At the LDA level, SnCdSeTe (space group Pmn21) shows an electronic DOS in a window of about ±0.2 eV centered on the Fermi energy of 0.295 states/eV per atom.
According to r2SCAN+SOC, monoclinic ordered PbSi0.5Ge1.5 (space group Cm) (pressurized to 2 GPa) has an electronic DOS in a window of about ±0.2 eV centered on the Fermi energy of 0.068 states/eV per atom.
At the r²SCAN level, cubic Pd3In intermetallic (space group Pm-3m) (ε_biax = -1.5% in the (111) plane) shows an electronic DOS in a window of about ±0.2 eV centered on the Fermi energy of 0.717 states/eV per atom, a mean carrier speed at the Fermi energy of 3.929 10⁵ m/s, an E_strain of 6.400 meV atom⁻¹ and an average in-plane stress (tensile positive) of -4.435 GPa.
According to r²SCAN, orthorhombic lanthanum palladium silicide La2PdSi3 (space group Pmm2) ((001) biaxial strain, ε_∥ = +3%, ε_⊥ = 0) has an electronic DOS in a window of about ±0.2 eV centered on the Fermi energy of 0.404 states/eV per atom, an E_strain of 23.92 meV atom⁻¹ and an average in-plane stress (tensile positive) of 5.393 GPa.
According to WC, cubic ScRuNiSn intermetallic (space group F-43m) has an electronic DOS in a window of about ±0.2 eV centered on the Fermi energy of 0.759 states/eV per atom and a mean carrier speed at the Fermi energy of 3.593 10⁵ m/s.
At the SOGGA level, rhombohedral calcium copper antimonide CaCu4Sb2 (space group R-3m) shows an electronic DOS in a window of about ±0.2 eV centered on the Fermi energy of 0.279 states/eV per atom.
At the LDA level, Pd2CuSn4 (space group R-3m) shows an electronic DOS in a window of about ±0.2 eV centered on the Fermi energy of 0.360 states/eV per atom.
According to PBEsol, Ta2RuAl3 (space group R-3m) (on the lattice of Hf2RuAl3) has an electronic DOS in a window of about ±0.2 eV centered on the Fermi energy of 0.765 states/eV per atom, a polarization-averaged intraband plasma energy of 3.806 eV, a bare in-plane plasma frequency ω_p,ab of 4.033 eV, a Drude plasma frequency for light polarized along c of 3.304 eV, a directionally averaged resistivity–mean free path product of 12.98 10⁻¹⁶ Ω m² and a ρλ perpendicular to the c-axis of 11.42 10⁻¹⁶ Ω m².